First-principles data

## Sr2Pt3AuPb4 (P-4m2)
r2SCAN meta-GGA results
formation energy: -0.55 eV per atom